DFT results

Compound, Functional, Remark, Result
Te on Ga's site in free-standing monolayer GaTe, rev-vdW-DF2, -, stable charge state at midgap Fermi level 0.00 e
W on S's site in free-standing monolayer WSSe (Janus 2H), rev-vdW-DF2, -, stable charge state at midgap Fermi level 0.00 e
Bi adatom on a freestanding GaSe monolayer, HSE06, -, stable charge state at midgap Fermi level 0.00 e; most positive stable charge state 1 e; minimum stable defect charge q_min 0.00 e
adsorbed Pd adatom on a free-standing pentagonal PdSe2 sheet one layer thick, dielectric-dependent range-separated hybrid r2SCAN, -, stable charge state at midgap Fermi level 0.00 e; most positive stable charge state 1 e; minimum stable defect charge q_min -1 e
Zn on Ge's site in free-standing monolayer GeS (puckered), rev-vdW-DF2, -, stable charge state at midgap Fermi level 0.00 e
Te_Se defect in a free-standing 1T-PtSe2 monolayer, dielectric-dependent range-separated hybrid r2SCAN, -, stable charge state at midgap Fermi level 0.00 e; only thermodynamically stable charge state 0.00 e
aluminum adatom on a free-standing trigonal-prismatic (2H) MoSe2 monolayer, HSE06, -, stable charge state at midgap Fermi level 1 e; most positive stable charge state 1 e; minimum stable defect charge q_min 0.00 e
an adatom of Y on free-standing monolayer 2H-MoS2, HSE06, a further charge may be stable, stable charge state at midgap Fermi level 1 e; most positive stable charge state 2 e; minimum stable defect charge q_min 0.00 e
chromium adatom on a free-standing trigonal-prismatic (2H) WS2 monolayer, HSE06, -, stable charge state at midgap Fermi level 1 e; most positive stable charge state 1 e; minimum stable defect charge q_min 0.00 e
isolated Al adatom on an unsupported hBN monolayer, r2SCAN+rVV10, -, stable charge state at midgap Fermi level 0.00 e
an adatom of Al on free-standing monolayer 2H-WSe2, rev-vdW-DF2, -, stable charge state at midgap Fermi level 1 e
Se on Hf's site in free-standing monolayer 1T-HfSe2, HSE06, -, stable charge state at midgap Fermi level 0.00 e; only thermodynamically stable charge state 0.00 e